Calculated properties

According to DFT-PBE, SnGeO₄ [Pmn2₁, orthorhombic] (-1% biaxial strain in the (010) plane) has a hole mass (harmonic mean over directions) of 1.876 m_e, an energy relative to the unstrained cell of 1.900 meV/atom and a mean in-plane stress, positive in tension of -2.626 GPa. According to DFT-PBE, Sc2In2YN5 [R3m] has a hole mass (harmonic mean over directions) of 0.423 m_e. At the revPBE level, α-NaAlO2 [R-3m] (+1% uniaxial strain along [1-100], other dimensions held) (remark: doubtful) shows a hole mass (harmonic mean over directions) of 2.422 m_e. At the DFT-PBEsol level, HgAl₂Te₄ [I4̄, tetragonal] (at 2 GPa) shows a hole mass (harmonic mean over directions) of 0.225 m_e. At the GLLB-SC level, Mo₄SSe₆Te [Pm, monoclinic] shows a hole mass (harmonic mean over directions) of 1.094 m_e. According to SCAN, Li2ZrF6 [P-31m] (-1% biaxial strain in the (0001) plane) (remark: doubtful) has a hole mass (harmonic mean over directions) of 4.097 m_e. At the DFT-PBEsol level, SbY₃O₆ [R3, rhombohedral] shows a hole mass (harmonic mean over directions) of 2.236 m_e. At the RPBE level, Ca2PbO4 [Pbam] shows a hole mass (harmonic mean over directions) of 1.905 m_e. According to DFT (r2SCAN), GaAlB₂N₄ [Amm2, orthorhombic] (+2% uniaxial strain along [100]) has a hole mass (harmonic mean over directions) of 0.611 m_e, an energy relative to the unstrained cell of 4.764 meV/atom and a uniaxial stress, positive in tension of 9.311 GPa. At the DFT-PBEsol level, lithium bismuthate [R3̄c, rhombohedral] (remark: doubtful) shows a hole mass (harmonic mean over directions) of 2.633 m_e. According to DFT (LDA), SrSnO2 [P4mm] has a hole mass (harmonic mean over directions) of 0.653 m_e. At the DFT-PBEsol level, osmium diselenide [Pnnm, orthorhombic] (remark: doubtful) shows a hole mass (harmonic mean over directions) of 0.606 m_e. According to DFT (LDA), HfSeS [P3̄m1, trigonal] (+3% biaxial strain in the (0001) plane) has a hole mass (harmonic mean over directions) of 0.252 m_e, an energy relative to the unstrained cell of 16.47 meV/atom and a mean in-plane stress, positive in tension of 4.110 GPa. According to DFT-PBEsol, Al₆P₃AsSb₂ [Pm, monoclinic] has a hole mass (harmonic mean over directions) of 0.271 m_e. At the DFT-PBEsol level, LuAl3N4 [P3m1] shows a hole mass (harmonic mean over directions) of 0.946 m_e. At the DFT-PBE level, Li5TiP3 [C2/c] shows a hole mass (harmonic mean over directions) of 1.052 m_e. At the DFT-PBEsol level, zinc-blende AlP [F-43m] shows a hole mass (harmonic mean over directions) of 0.342 m_e. At the r2SCAN+D3(BJ) level, H₁₂CuSnN₂O₆ [P1̄, triclinic] (remark: doubtful) shows a hole mass (harmonic mean over directions) of 2.643 m_e. According to DFT-PBE, MgCd₂GeO₄ [Amm2, orthorhombic] (remark: doubtful: the gap is so narrow that the bands may be inverted) has a hole mass (harmonic mean over directions) of 0.975 m_e. At the DFT-PBE level, m-zirconium dioxide (+2.25% biaxial strain in the (001) plane, other dimensions held) (remark: doubtful) shows a hole mass (harmonic mean over directions) of 2.520 m_e. At the DFT (LDA) level, InAlO₃ [R32, rhombohedral] (+1.5% uniaxial strain along [1-100]) (remark: doubtful) shows a hole mass (harmonic mean over directions) of 1.628 m_e. According to PBE+D3, In₂GaP₃ [Imm2, orthorhombic] (+1.5% uniaxial strain along [100], other dimensions held) has a hole mass (harmonic mean over directions) of 0.137 m_e, an energy relative to the unstrained cell of 1.977 meV/atom and a uniaxial stress, positive in tension of 1.730 GPa. At the DFT (LDA) level, In₄GaP₅ [Cm, monoclinic] (-3% biaxial strain in the (010) plane) shows a hole mass (harmonic mean over directions) of 0.169 m_e, an energy relative to the unstrained cell of 19.83 meV/atom and a mean in-plane stress, positive in tension of -4.466 GPa. At the DFT-PBEsol level, Al2O3 [R-3] (-4.5% biaxial strain in the (0001) plane, other dimensions held) (remark: doubtful) shows a hole mass (harmonic mean over directions) of 1.260 m_e.